DFT results

isolated system of one neutral manganese atom and one neutral cobalt atom, lowest electronic state found, relative to the separate atoms
functional: scalar-relativistic LDA
remark: not checked against measurements
interatomic potential energy U(r) at r = 2 Å: -2.960 eV

isolated system of one neutral sulfur atom and one neutral thallium atom, lowest electronic state found, relative to the separate atoms
functional: scalar-relativistic ωB97M-V
remark: not checked against measurements; lacks spin-orbit coupling, which matters here
interatomic potential energy U(r) at r = 1.6 Å: 8.807 eV
interatomic potential energy U(r) at r = 1.8 Å: 1.389 eV
interatomic potential energy U(r) at r = 2 Å: -1.660 eV
interatomic potential energy U(r) at r = 2.2 Å: -2.694 eV

an isolated pair of neutral O and Ar atoms, lowest electronic state found, relative to the separate atoms
functional: scalar-relativistic r2SCAN
remark: not checked against measurements
interatomic potential energy U(r) at r = 1.4 Å: 3.022 eV
interatomic potential energy U(r) at r = 1.5 Å: 2.193 eV
interatomic potential energy U(r) at r = 1.6 Å: 1.812 eV
interatomic potential energy U(r) at r = 1.8 Å: 1.710 eV
interatomic potential energy U(r) at r = 2 Å: 0.821 eV
interatomic potential energy U(r) at r = 2.2 Å: 0.344 eV

isolated system of one neutral niobium atom and one neutral platinum atom, lowest electronic state found, relative to the separate atoms
functional: scalar-relativistic MP2
remark: not checked against measurements; lacks spin-orbit coupling, which matters here; far from CCSD(T), as second order isn't enough
interatomic potential energy U(r) at r = 1.6 Å: 6.684 eV
interatomic potential energy U(r) at r = 1.8 Å: -2.387 eV

isolated system of one neutral calcium atom and one neutral iridium atom, lowest electronic state found, relative to the separate atoms
functional: scalar-relativistic CCSD(T)
remark: not checked against measurements
interatomic potential energy U(r) at r = 0.8 Å: 386.8 eV
interatomic potential energy U(r) at r = 0.9 Å: 230.5 eV

isolated system of one neutral arsenic atom and one neutral ruthenium atom, lowest electronic state found, relative to the separate atoms
functional: scalar-relativistic LDA
remark: not checked against measurements
interatomic potential energy U(r) at r = 0.7 Å: 661.5 eV
interatomic potential energy U(r) at r = 0.8 Å: 403.4 eV
interatomic potential energy U(r) at r = 0.9 Å: 252.7 eV
interatomic potential energy U(r) at r = 1 Å: 158.7 eV
interatomic potential energy U(r) at r = 1.1 Å: 98.11 eV
interatomic potential energy U(r) at r = 1.2 Å: 59.23 eV

isolated system of one neutral gold atom and one neutral lead atom, lowest electronic state found, relative to the separate atoms
functional: scalar-relativistic LDA
remark: not checked against measurements
interatomic potential energy U(r) at r = 0.45 Å: 8349.2 eV
interatomic potential energy U(r) at r = 0.5 Å: 5821.6 eV
interatomic potential energy U(r) at r = 0.6 Å: 3077.5 eV
interatomic potential energy U(r) at r = 0.7 Å: 1747.4 eV
interatomic potential energy U(r) at r = 0.8 Å: 1032.5 eV
interatomic potential energy U(r) at r = 0.9 Å: 631.2 eV

an isolated pair of neutral Li and Co atoms, lowest electronic state found, relative to the separate atoms
functional: scalar-relativistic PBE0
remark: not checked against measurements
interatomic potential energy U(r) at r = 0.7 Å: 59.74 eV
interatomic potential energy U(r) at r = 0.8 Å: 34.85 eV
interatomic potential energy U(r) at r = 0.9 Å: 20.80 eV
interatomic potential energy U(r) at r = 1 Å: 12.80 eV
interatomic potential energy U(r) at r = 1.1 Å: 8.011 eV
interatomic potential energy U(r) at r = 1.2 Å: 5.192 eV

an isolated pair of neutral In and Bi atoms, lowest electronic state found, relative to the separate atoms
functional: scalar-relativistic MP2
remark: not checked against measurements
interatomic potential energy U(r) at r = 0.9 Å: 563.9 eV
interatomic potential energy U(r) at r = 1 Å: 358.1 eV
interatomic potential energy U(r) at r = 1.1 Å: 228.1 eV

isolated system of one neutral xenon atom and one neutral lanthanum atom, lowest electronic state found, relative to the separate atoms
functional: scalar-relativistic r2SCAN
remark: not checked against measurements
interatomic potential energy U(r) at r = 0.8 Å: 804.0 eV
interatomic potential energy U(r) at r = 0.9 Å: 520.3 eV
interatomic potential energy U(r) at r = 1 Å: 346.1 eV
interatomic potential energy U(r) at r = 1.1 Å: 239.5 eV

isolated system of one neutral manganese atom and one neutral xenon atom, lowest electronic state found, relative to the separate atoms
functional: scalar-relativistic r2SCAN
remark: not checked against measurements
interatomic potential energy U(r) at r = 2.2 Å: 2.234 eV
interatomic potential energy U(r) at r = 2.4 Å: 1.284 eV
interatomic potential energy U(r) at r = 2.6 Å: 0.787 eV
interatomic potential energy U(r) at r = 2.8 Å: 0.500 eV
interatomic potential energy U(r) at r = 3 Å: 0.321 eV
interatomic potential energy U(r) at r = 3.25 Å: 0.183 eV

isolated system of one neutral zinc atom and one neutral ruthenium atom, lowest electronic state found, relative to the separate atoms
functional: scalar-relativistic ωB97M-V
remark: not checked against measurements
interatomic potential energy U(r) at r = 1.3 Å: 34.69 eV
interatomic potential energy U(r) at r = 1.4 Å: 22.54 eV
interatomic potential energy U(r) at r = 1.5 Å: 14.53 eV
interatomic potential energy U(r) at r = 1.6 Å: 8.998 eV
interatomic potential energy U(r) at r = 1.8 Å: 3.053 eV
interatomic potential energy U(r) at r = 2 Å: 0.620 eV

isolated system of one neutral beryllium atom and one neutral niobium atom, lowest electronic state found, relative to the separate atoms
functional: scalar-relativistic CCSD(T)
remark: not checked against measurements
interatomic potential energy U(r) at r = 0.8 Å: 85.34 eV
interatomic potential energy U(r) at r = 0.9 Å: 53.00 eV
interatomic potential energy U(r) at r = 1 Å: 32.84 eV
interatomic potential energy U(r) at r = 1.1 Å: 20.55 eV
interatomic potential energy U(r) at r = 1.2 Å: 13.18 eV
interatomic potential energy U(r) at r = 1.3 Å: 8.817 eV

isolated system of one neutral argon atom and one neutral ruthenium atom, lowest electronic state found, relative to the separate atoms
functional: scalar-relativistic r2SCAN
remark: not checked against measurements
interatomic potential energy U(r) at r = 1.2 Å: 47.79 eV
interatomic potential energy U(r) at r = 1.3 Å: 31.71 eV
interatomic potential energy U(r) at r = 1.4 Å: 21.23 eV
interatomic potential energy U(r) at r = 1.5 Å: 14.29 eV
interatomic potential energy U(r) at r = 1.6 Å: 9.441 eV
interatomic potential energy U(r) at r = 1.8 Å: 4.116 eV

an isolated pair of neutral Ne and Tl atoms, lowest electronic state found, relative to the separate atoms
functional: scalar-relativistic PBE0
remark: not checked against measurements; lacks spin-orbit coupling, which matters here
interatomic potential energy U(r) at r = 2.6 Å: 0.175 eV
interatomic potential energy U(r) at r = 2.8 Å: 0.074 eV
interatomic potential energy U(r) at r = 3 Å: 0.027 eV

isolated system of one neutral lithium atom and one neutral bismuth atom, lowest electronic state found, relative to the separate atoms
functional: scalar-relativistic MP2
remark: not checked against measurements; lacks spin-orbit coupling, which matters here
interatomic potential energy U(r) at r = 0.7 Å: 163.4 eV
interatomic potential energy U(r) at r = 0.8 Å: 103.1 eV
interatomic potential energy U(r) at r = 0.9 Å: 66.06 eV
interatomic potential energy U(r) at r = 1 Å: 43.18 eV
interatomic potential energy U(r) at r = 1.1 Å: 28.84 eV
interatomic potential energy U(r) at r = 1.2 Å: 19.67 eV

an isolated pair of neutral Be and W atoms, lowest electronic state found, relative to the separate atoms
functional: scalar-relativistic PBE0
remark: not checked against measurements
interatomic potential energy U(r) at r = 0.15 Å: 8736.9 eV
interatomic potential energy U(r) at r = 0.2 Å: 4814.7 eV
interatomic potential energy U(r) at r = 0.25 Å: 2922.0 eV
interatomic potential energy U(r) at r = 0.3 Å: 1906.4 eV
interatomic potential energy U(r) at r = 0.35 Å: 1299.6 eV
interatomic potential energy U(r) at r = 0.4 Å: 909.0 eV

isolated system of one neutral potassium atom and one neutral iron atom, lowest electronic state found, relative to the separate atoms
functional: scalar-relativistic Hartree-Fock
remark: not checked against measurements
interatomic potential energy U(r) at r = 1.8 Å: 6.527 eV
interatomic potential energy U(r) at r = 2 Å: 4.474 eV
interatomic potential energy U(r) at r = 2.2 Å: 2.957 eV
interatomic potential energy U(r) at r = 2.4 Å: 2.000 eV

isolated system of one neutral silicon atom and one neutral iridium atom, lowest electronic state found, relative to the separate atoms
functional: scalar-relativistic LDA
remark: not checked against measurements
interatomic potential energy U(r) at r = 0.25 Å: 10021.5 eV
interatomic potential energy U(r) at r = 0.3 Å: 6397.8 eV
interatomic potential energy U(r) at r = 0.35 Å: 4292.0 eV
interatomic potential energy U(r) at r = 0.4 Å: 2984.5 eV
interatomic potential energy U(r) at r = 0.45 Å: 2117.9 eV
interatomic potential energy U(r) at r = 0.5 Å: 1526.9 eV

isolated neutral Zn–Zn atom pair, lowest electronic state found, relative to the separate atoms
functional: scalar-relativistic LDA
remark: not checked against measurements
interatomic potential energy U(r) at r = 1.2 Å: 38.71 eV
interatomic potential energy U(r) at r = 1.3 Å: 24.77 eV
interatomic potential energy U(r) at r = 1.4 Å: 15.93 eV
interatomic potential energy U(r) at r = 1.5 Å: 10.31 eV
interatomic potential energy U(r) at r = 1.6 Å: 6.666 eV
interatomic potential energy U(r) at r = 1.8 Å: 2.717 eV

isolated system of one neutral beryllium atom and one neutral chromium atom, lowest electronic state found, relative to the separate atoms
functional: scalar-relativistic r2SCAN
remark: not checked against measurements
interatomic potential energy U(r) at r = 0.3 Å: 896.6 eV
interatomic potential energy U(r) at r = 0.35 Å: 613.3 eV
interatomic potential energy U(r) at r = 0.4 Å: 436.2 eV
interatomic potential energy U(r) at r = 0.45 Å: 321.1 eV
interatomic potential energy U(r) at r = 0.5 Å: 242.6 eV
interatomic potential energy U(r) at r = 0.6 Å: 143.1 eV

isolated system of one neutral ruthenium atom and one neutral rhodium atom, lowest electronic state found, relative to the separate atoms
functional: scalar-relativistic ωB97M-V
remark: not checked against measurements
interatomic potential energy U(r) at r = 0.3 Å: 11565.2 eV
interatomic potential energy U(r) at r = 0.35 Å: 7953.5 eV
interatomic potential energy U(r) at r = 0.4 Å: 5470.3 eV
interatomic potential energy U(r) at r = 0.45 Å: 3874.4 eV
interatomic potential energy U(r) at r = 0.5 Å: 2839.0 eV
interatomic potential energy U(r) at r = 0.6 Å: 1619.6 eV

isolated system of one neutral potassium atom and one neutral calcium atom, lowest electronic state found, relative to the separate atoms
functional: scalar-relativistic LDA
remark: not checked against measurements
interatomic potential energy U(r) at r = 3 Å: 0.344 eV
interatomic potential energy U(r) at r = 3.25 Å: -0.001 eV
interatomic potential energy U(r) at r = 3.5 Å: -0.198 eV
interatomic potential energy U(r) at r = 3.75 Å: -0.293 eV

isolated system of one neutral beryllium atom and one neutral gallium atom, lowest electronic state found, relative to the separate atoms
functional: scalar-relativistic MP2
remark: not checked against measurements
interatomic potential energy U(r) at r = 0.8 Å: 59.34 eV
interatomic potential energy U(r) at r = 0.9 Å: 38.70 eV
interatomic potential energy U(r) at r = 1 Å: 26.16 eV
interatomic potential energy U(r) at r = 1.1 Å: 17.99 eV
interatomic potential energy U(r) at r = 1.2 Å: 12.38 eV
interatomic potential energy U(r) at r = 1.3 Å: 8.438 eV